Simulation summary

At the r2SCAN level, WFe₂ (#194) shows an ε″ (interband, 0.5 eV) of 75, an ε″ (interband, 0.75 eV) of 62, an ε″ (interband, 1 eV) of 47, an ε″ (interband, 1.25 eV) of 37, an ε″ (interband, 1.5 eV) of 35 and an ε″ (interband, 2 eV) of 33.

According to r2SCAN shifted to the HSE06 gap, Cs5AmO6 (C2/m) has a n (λ = 589 nm, E at 19° to a) of 1.78, a refractive index nb at 589 nm of 1.80 and a n at 589 nm along the indicatrix axis 39° from the crystallographic c axis of 1.90.

According to HSE06, GdInTeSe (#160) has a computed band-gap energy of 0.74 eV.

According to r2SCAN, KNaSnF6 (P312) has a fluorine 2p occupation number per atom of 5.7 and an occupied F 2p band center relative to the valence band maximum of -0.85 eV.

According to r2SCAN, VNi₄Zn (#12) has a DOS at the Fermi level of 0.80 per eV per atom.

At the r2SCAN level, ScZrCoCu (F-43m) shows a reflectance at 450 nm of 38 %, a reflectance at 550 nm of 47 %, a reflectance at 633 nm of 56 % and a reflectance at 650 nm of 56 %.

According to r2SCAN, Fr₂OsO₂F₄ (#12) has an electron band mass of 6.00 m_e.

According to r2SCAN, YSc5Ni6 (Cmmm) has a Re(ε) at 633 nm of -1.0 and an imaginary dielectric function ε2(633 nm) of 7.3.

According to r2SCAN+U, CdInVF6 (C2) has a volume of 17.4 A^3/atom.

At the r2SCAN level, TaMnRuIr (#216) shows a spontaneous magnetization of 0.95 T and a spin polarization at EF of -20 %.

According to r2SCAN, LaCu₃Zn (#107) has a minimum Cu–Zn interatomic distance of 2.42 Å, a first-neighbor distance r(Cu–Cu) of 2.43 Å and a minimum La–Cu interatomic distance of 3.15 Å.

According to r2SCAN+U+rVV10, TlMnSn₂Cl₈ (#2) has a Mn-projected spin moment magnitude from a calculation with spin-orbit coupling of 3.77 μ_B and a total spin magnetic moment with spin-orbit coupling of 4.00 μB per formula unit.

According to r2SCAN, La₂Mg₄NiRu (#38) has a minimum Mg–Ni interatomic distance of 2.73 Å, a minimum La–Ru interatomic distance of 2.75 Å, a minimum Mg–Ru interatomic distance of 2.79 Å and a minimum La–Ni interatomic distance of 2.87 Å.

At the r2SCAN+U level, TlZnCrF₆ (#149) shows a chromium 3d occupation number per atom of 3.9, an occupied Cr 3d band center relative to the valence band maximum of -2.14 eV, a fluorine 2p occupation number per atom of 5.7 and an occupied F 2p band center relative to the valence band maximum of -3.87 eV.

At the r2SCAN level, BaPd4Ge (C2/m) shows a Vzz(Ba) of -5.37 ×10²¹ V/m², an asymmetry parameter of the electric field gradient at Ba of 0.72, a Ba NQCC (absolute value) of 30.6 MHz, a highest Ba NQR frequency of 16.6 MHz, a Vzz(Ge) of 4.62 ×10²¹ V/m² and an asymmetry parameter of the electric field gradient at Ge of 0.86.

According to r2SCAN, Ca₂Pt₆Si₃ (#189) has a G of 47.2 GPa, a Young's modulus of 128 GPa, a Poisson's ratio ν of 0.36, a volumetric mass density of 11.5 g/cm3, a bulk modulus under hydrostatic loading of 147 GPa and a Ranganathan–Ostoja-Starzewski anisotropy index of 0.05.